Within r2SCAN+rVV10, a substrate-free film of 6 cation layers cut parallel to (0001) from a wurtzite-type GaN crystal (P63mc) (2×2 cell, 1 N³⁻ added on the positive face and 1 N³⁻ removed from the negative face per 35 Å² cell) (remark: not checked against measurements) is found to have an average bond length of 3-fold coordinated N at the positive polar surface of 1.99 Å, an avg. Bader charge of N (CN = 3, +P surface) of -1.36 e, an average bond length of 4-fold coordinated N at the positive polar surface of 1.97 Å and an avg. Bader charge of N (CN = 4, +P surface) of -1.58 e. the 4-cation-layer unsupported (101) slab of anatase TiO₂ (space group I41/amd) (2×1 periodicity, each surface with 1 × (3 O swapped for 2 N) per 39 Å² cell) was studied in r2SCAN+rVV10 (remark: not checked against measurements), where its mean bond distance from surface N to its 3 nearest-neighbor cations equals 1.91 Å, its average Bader charge of surface N_3c equals -1.38 e, its mean bond distance from surface O to its 2 nearest-neighbor cations equals 1.83 Å, its average Bader charge of surface O_2c equals -1.06 e, its mean bond distance from surface O to its 3 nearest-neighbor cations equals 1.99 Å and its average Bader charge of surface O_3c equals -1.22 e.